Simulation summary

When Ge–H bond cleavage in GeF3-H by F⁻ in aqueous solution (plus 3 explicit H2O, etchant conc. 1 M, proceeding associatively) is calculated with PBE0-D3(BJ)/SMD//B3LYP-D4 (remark: this method missed its lab check), the G_rel of the reactant complex (RC) at 25 °C, with the infinitely separated reactants set to zero is 29.1 kJ mol⁻¹, the ΔG(separated reactants → intermediate adduct) at 25 °C is -17.0 kJ mol⁻¹, the Gibbs energy of the second transition state relative to the separated reactants (Ge-F forms, Ge-H breaks and 3 H transfers, 25 °C) is 69.5 kJ/mol and the G_rel of the product complex (25 °C, reference: infinitely separated reactants) is -41.3 kJ mol⁻¹.

We ran r2SCAN+rVV10 on planar-constrained hexagonal h-Al0.67Sc0.33N doped with Si on 18.8% of cation sites and charge-balanced by 6.25% cation vacancies (unstressed, disorder represented by a single Al20Sc16Si9N48 quasirandom cell) (remark: not checked against measurements) and found that its a-axis length is 3.385 Å and its unit-cell parameter c is 4.318 Å.

When hafnium indium carbide MAX phase in #194 (structure optimized with r2SCAN) is calculated with LAK + Boltzmann transport with a constant mean free path (remark: not checked against measurements), the transverse orbital magnetoresistance ratio averaged over three axes for field times mean free path of 100 T nm is 1.3 %, the transverse orbital magnetoresistance ratio averaged over three axes for field times mean free path of 1000 T nm is 45 %, the longitudinal orbital MR ratio [ρ(B) − ρ(0)]/ρ(0) at Bℓ = 100 T nm, three-axis mean is 0.30 % and the longitudinal orbital MR ratio [ρ(B) − ρ(0)]/ρ(0) at Bℓ = 1000 T nm, three-axis mean is 5.5 %.

We ran PBEsol ΔSCF on r2SCAN+rVV10 geometries on a surface Hf atom (bonded to 3 O and 4 F, and to Cl of the adsorbate; 1.8 Å below the adsorbate-free surface's top heavy atom) beside intact adsorbed HfCl4 on monoclinic HfO2 (-111) surface after fluorination (18.3 × 10¹⁴ F atoms/cm²) (adsorbate coverage of 0.76 per nm²) (remark: its lab check passed, but had no case like this; the surface is metastable, as it has a lower form; partly dissociated, with a bond stretched by over 18%; a bond of the surface opens; less sure, as electrons probably drifted into a level that the hole pulls down; less sure for a transition metal in a compound) and found that its Hf 4f7/2 binding energy shift relative to the substrate peak is 0.90 eV.

When c-[C(CHCH2)CHCHCHCH]* + O* → c-[C(CHCH)CHCHCHCH]* + OH* on Co(0001) is calculated with harmonic transition-state theory on optB88-vdW//rev-vdW-DF2 (remark: the same calculation in rev-vdW-DF2 missed its lab check on barriers), the log₁₀(k1/s⁻¹), forward step, per site with θ = 1 for each adsorbed reactant, T = 200 °C is 2.1, the log₁₀(k1/s⁻¹), forward step, per site with θ = 1 for each adsorbed reactant, T = 300 °C is 4.0, the log₁₀(k1/s⁻¹), forward step, per site with θ = 1 for each adsorbed reactant, T = 400 °C is 5.4 and the log₁₀(k_−1/s⁻¹), reverse step, per site with θ = 1 for each reacting adsorbate, T = 300 °C is 6.4.

When a rearranged form of bare C54-TiSi2(001), after adsorbing 15.3 H per nm² (surface area of 1.57 nm² per cell) is calculated with r2SCAN+rVV10 (remark: a rebuilt layer, which a real surface needn't reach), the surface work function is 4.21 eV and the ΔΦ relative to the unmodified surface is -0.30 eV.

We ran harmonic transition-state theory on r2SCAN+rVV10//rev-vdW-DF2 on the reaction Cu(P(CH3)3)(Cp)* + H* → Cu(P(CH3)3)* + CpH* on Al-terminated θ-CuAl2(001) (remark: the same calculation in rev-vdW-DF2 missed its lab check on barriers; only an estimate, as no saddle converged) and found that its log₁₀(k1/s⁻¹), forward step, per site with θ = 1 for each adsorbed reactant, T = 200 °C is 10.5, its log₁₀(k1/s⁻¹), forward step, per site with θ = 1 for each adsorbed reactant, T = 300 °C is 10.7, its log₁₀(k1/s⁻¹), forward step, per site with θ = 1 for each adsorbed reactant, T = 400 °C is 10.8 and its log₁₀(k_−1/s⁻¹), reverse step, per site with θ = 1 for each reacting adsorbate, T = 300 °C is -0.7.

We ran ωB97X-D3(BJ) on gaseous Ru(acac)2⁻ (doublet, anion of: bis(acetylacetonato)ruthenium) and found that its ZPVE is 6.151 eV.

When Ge (germanium) in #227 ([110] tensile deformation with full transverse and shear relaxation) is calculated with DFT (r2SCAN), the deformation energy ΔE at 30% strain in tension is 401.7 meV atom⁻¹.

When one H2 molecule in Ga2O3 in the amorphous state (bottleneck of one cell, ring = 5 Ga + 5 O, d(bottleneck center–nearest atom) = 1.58 Å in the unperturbed host, guest–host d_min = 1.95 Å for H···O) is calculated with r2SCAN+rVV10 (remark: a learned potential made the glass; bonds of the glass change; for the intact gas, which may also react with the glass), the jump length across the barrier is 3.3 Å, the maximum net host-atom displacement Δr_max for the jump is 0.3 Å, the Em of that single hop from its higher-energy site (coarser settings) is 0.44 eV and the ETS − E(deeper site) for that single hop at coarser settings is 1.34 eV.

When the reaction O-Ta(NMe2)4* + H → O-Ta(NMe2)3* + HNMe2 (ligand's removal by a hydrogen atom; following O-H* + Ta(NMe2)5 → O-Ta(NMe2)4* + HNMe2; the grafted Ta is bonded to one O of the surface) on low-cristobalite SiO2(101) with 4.9 single silanol groups per square nanometre (A = 1.63 nm² per surface cell) is calculated with HSE06-D3(BJ)//r2SCAN+rVV10 with a ωB97M-V cluster correction (remark: not checked against measurements; an electron probably moves on adsorption; the surface has already gained unpaired spins), the activation barrier from the adsorbed state is 0.38 eV.

We ran DFT (r2SCAN) on a substitutional nitrogen impurity (N_O) in amorphous InGaZnO4 prepared by melt quenching at 270 K/ps (O site, d(O–Zn) = 1.87, 1.98 Å and d(O–In) = 2.08, 2.22 Å in the pristine structure) (remark: a learned potential made the glass; not checked against measurements, and a related check on crystals missed; a single hole may be bound too weakly; one site in one model; includes a lasting rearrangement of the glass) and found that its U_eff is -0.29 eV.

We ran detailed balance with unit sticking on r2SCAN+rVV10//rev-vdW-DF2 on SiHBr3 adsorbed on the Si-terminated HfSi(210) surface (b < c < a) (remark: the same calculation in rev-vdW-DF2 missed its lab check on binding energies; some starts fell apart, so it may be short-lived) and found that its log10 k_des (s⁻¹) at 200 °C is -4.7, its log10 k_des (s⁻¹) at 300 °C is -1.0 and its log10 k_des (s⁻¹) at 400 °C is 1.5.

We ran RPBE//rev-vdW-DF2 on the reaction Al(CH3CH(CH2)CH3)2(CH2CHCH2)* → Al(CH3CH(CH2)CH3)2* + CH2CHCH2* on Al/Ni-terminated NiAl(110) (remark: this method puts whole depositions too far uphill) and found that its energy of reaction with all species adsorbed separately is -0.37 eV.

We ran PBE0-D3(BJ) on gaseous [In(OH)]2 and found that its In-O internuclear separation (center-ligand) is 2.214 Å, its IAO atomic charge at the In centre is 0.48 e, its central-atom In charge from Bader charge analysis is 0.73 e and its interatomic distance between the two central atoms is 3.599 Å.

We ran r2SCAN-D4//ωB97X-D3(BJ) on the gas-phase dissociative electron attachment e⁻ + TiCpMe2 → TiMe2⁻ + Cp (remark: not checked against measurements) and found that its thermodynamic threshold (T = 0 K) is 3.54 eV.